DFT results

## tetragonal La4SbTe3 [I4/mmm, tetragonal]
r2SCAN+rVV10 results
field gradient Vzz (Sb): -2.40 ×10²¹ V/m²
field gradient's asymmetry (Sb): 0.00
quadrupole coupling size (Sb): 31.5 MHz
highest NQR line (Sb): 9.45 MHz

## tetragonal Nd4Si2O7S3 [I41/amd, tetragonal]
r2SCAN results
remark: 4f levels left out
computed least direct gap: 3.07 eV